Simulation summary

crystal  symmetry  system  functional  remark  result
tetragonal MnFePb2  #123  -  PET-OMat-S (machine-learned potential)  doubtful: it relaxed to a cell whose proportions differ from the given one's by over 8%  lowest optical phonon at the zone centre (negative if imaginary) -51.39 cm⁻¹
tetragonal Ni4Ag  #87  -  EAM (force field)  -  lowest optical phonon at the zone centre (negative if imaginary) 139.3 cm⁻¹
CsKSe  P4/nmm  -  SevenNet-0 (machine-learned potential)  -  lowest optical phonon at the zone centre (negative if imaginary) 30.66 cm⁻¹
SrMg2P2  I4/mmm  -  PBEsol  -  lowest optical phonon at the zone centre (negative if imaginary) 56.30 cm⁻¹
rhombohedral CdInAsS  #160  -  SOGGA  -  lowest optical phonon at the zone centre (negative if imaginary) 40.27 cm⁻¹
hexagonal Ba2AgNiSb2  #187  -  PBEsol  -  lowest optical phonon at the zone centre (negative if imaginary) 52.40 cm⁻¹
trigonal GaAl2P3  #156  +1.6% uniaxial strain along [0001], other dimensions held  GFN1-xTB (tight binding)  -  lowest optical phonon at the zone centre (negative if imaginary) 74.82 cm⁻¹
MgInH5  Immm  -  SevenNet-l3i5 (machine-learned potential)  -  lowest optical phonon at the zone centre (negative if imaginary) -217.0 cm⁻¹
C29H23OP  Cc  at 2 GPa  r²SCAN+D3(BJ)  -  lowest optical phonon at the zone centre (negative if imaginary) 38.94 cm⁻¹
cubic YAgCuGa  #216  -  PET-OMat-S (machine-learned potential)  -  lowest optical phonon at the zone centre (negative if imaginary) 90.92 cm⁻¹
monoclinic Sn3Ge5Te8  #8  -  PET-MAD-S 1.6 (machine-learned potential)  -  lowest optical phonon at the zone centre (negative if imaginary) 25.57 cm⁻¹
FeNi5Al2  I4/mmm  -  PBEsol  -  lowest optical phonon at the zone centre (negative if imaginary) 110.0 cm⁻¹
Mg3Cd2ZnS6  P3m1  -  r2SCAN  -  lowest optical phonon at the zone centre (negative if imaginary) 30.59 cm⁻¹
IrPd2AgO6  R3  -  SevenNet-0 (machine-learned potential)  -  lowest optical phonon at the zone centre (negative if imaginary) 65.48 cm⁻¹
tetragonal Cu2TlIn5P4S4  #121  -  MACE-MPA-0 (machine-learned potential)  -  lowest optical phonon at the zone centre (negative if imaginary) 45.46 cm⁻¹
Mg2Pb  Fm-3m  -  PBEsol  -  lowest optical phonon at the zone centre (negative if imaginary) 174.4 cm⁻¹
orthorhombic Ga2SeTe2  #44  -  PBEsol  -  lowest optical phonon at the zone centre (negative if imaginary) 44.00 cm⁻¹
tetragonal CaV2O6  #123  -  SevenNet-l3i5 (machine-learned potential)  -  lowest optical phonon at the zone centre (negative if imaginary) -322.2 cm⁻¹
trigonal Re3Si2Te6  #163  -  PET-OMat-S (machine-learned potential)  -  lowest optical phonon at the zone centre (negative if imaginary) 46.05 cm⁻¹
CdPt4Zn3  I4/mmm  -  PBEsol  -  lowest optical phonon at the zone centre (negative if imaginary) 74.46 cm⁻¹; reflectance at 589 nm 55.72 %; refractive index at 589 nm 2.376; extinction coefficient at 589 nm 3.173; refractive index at 193 nm 1.661; extinction coefficient at 193 nm 1.812
rhombohedral AsSb2Te4  #166  -  LDA  -  lowest optical phonon at the zone centre (negative if imaginary) 46.96 cm⁻¹
rhombohedral Sc3In2Ga2N7  #160  -  MACE-MPA-0 (machine-learned potential)  -  lowest optical phonon at the zone centre (negative if imaginary) 52.14 cm⁻¹
monoclinic Ni6Ga2Cd  #12  -  PBEsol  -  lowest optical phonon at the zone centre (negative if imaginary) -65.30 cm⁻¹
tetragonal Y2SiCrO8  #82  -  MACE-MPA-0 (machine-learned potential)  -  lowest optical phonon at the zone centre (negative if imaginary) 139.6 cm⁻¹
monoclinic FeWSe4  #13  -  PET-OMat-S (machine-learned potential)  -  lowest optical phonon at the zone centre (negative if imaginary) 68.19 cm⁻¹
tetragonal CuFeBi  #129  -  PBEsol  -  lowest optical phonon at the zone centre (negative if imaginary) 72.13 cm⁻¹
monoclinic Au2Zn2F7  #12  -  PBEsol  -  lowest optical phonon at the zone centre (negative if imaginary) -35.12 cm⁻¹
cubic Li2RhGa  #216  -  rev-vdW-DF2  -  lowest optical phonon at the zone centre (negative if imaginary) 180.5 cm⁻¹
monoclinic Ag2Li2MoO4  #12  -  CHGNet 0.3.0 (machine-learned potential)  doubtful: it relaxed to a cell whose proportions differ from the given one's by over 8%  lowest optical phonon at the zone centre (negative if imaginary) -27.07 cm⁻¹
C10H8Cl2F2N2Pt  P-1  at 1.5 GPa  rVV10  -  lowest optical phonon at the zone centre (negative if imaginary) 69.75 cm⁻¹
monoclinic Pd2Ni2SnGe  #12  -  SevenNet-0 (machine-learned potential)  -  lowest optical phonon at the zone centre (negative if imaginary) 54.15 cm⁻¹
tetragonal Ni3In  #139  -  PBEsol  -  lowest optical phonon at the zone centre (negative if imaginary) 150.6 cm⁻¹